Simulation summary

orthorhombic ordered Sc0.25Ga0.25Al0.5N (Cmc2_1) was studied in DFT-HSE06, where its calculated band gap equals 4.69 eV. Ga_Ge in monoclinic Cu2Zn2Ge3I12 (C2/m) was studied in derived from HSE06, and from the study of a defect (r2SCAN+rVV10, against HSE06's band edges), where its distance of the dopant's acceptor level from the nearer band edge equals 1.07 eV. LiOH·H2O (C2221) was studied in r2SCAN+rVV10, where its bulk modulus equals 42 GPa. tetragonal Zn2TiO4 (zinc orthotitanate) (I-42d) was studied in r2SCAN+rVV10, averaged at 300 K, where its mean hole mass equals 4.22 mₑ.